Computed values

Compound; Symmetry; Case; Method; Remark; Substitution energy [eV]
α-diplatinum silicide; -; substitutional silver on the silicon site (AgSi), site fraction 1/8; r2SCAN; doubtful; 3.16
BeZnS₂ (beryllium zinc sulfide); P-4m2, tetragonal; substitutional tellurium on the sulfur site (TeS), site fraction 1/16; PBEsol; -; 1.70
intermetallic Mg₂LaPt₂; I4/mmm, tetragonal; substitutional cobalt on the platinum site (CoPt), site fraction 1/10; LDA; doubtful: it includes the strain energy of another functional's geometry; 2.38
BeLa₃AlS₇ (beryllium lanthanum aluminum sulfide); P6₃, hexagonal; substitutional tin on the aluminum site (SnAl), site fraction 1/4; PET-OMat-S (machine-learned potential); -; 2.62
L10 IrNb; -; substitutional gallium on the niobium site (GaNb), site fraction 1/16; r2SCAN+rVV10; -; 0.28
Mg2RuGa3; R-3m; Zn substituting for Ga, 1 in 12; optPBE-vdW; doubtful: it includes the strain energy of another functional's geometry; -0.09
intermetallic TaNi₁₄Ga; P4/mmm, tetragonal; substitutional palladium on the nickel site (PdNi) (site 1 of 5), site fraction 1/28; PBEsol; -; 0.16
In4GaN5; R3m; Sb substituting for N (site 5 of 5), 1 in 15; MACE-MPA-0 (machine-learned potential); -; 2.90
strontium aluminum niobate; Fm-3m, cubic; substitutional molybdenum on the aluminum site (MoAl), site fraction 1/4; r2SCAN+D3(BJ)-ATM; -; 4.37
Ba₂TiMoO₆ (barium titanium molybdenum oxide); I4/mmm, tetragonal; substitutional nitrogen on the oxygen site (NO), site fraction 1/18; r2SCAN+rVV10; doubtful: it includes the strain energy of another functional's geometry; 2.97
Pd₂B (palladium boride); Pnnm, orthorhombic; substitutional zinc on the palladium site (ZnPd), site fraction 1/16; SevenNet-l3i5 (machine-learned potential); -; 0.59
As₃In₆NP₂; P1, triclinic; substitutional selenium on the arsenic site (SeAs) (site 1 of 3), site fraction 1/12; HSE06; doubtful; -0.83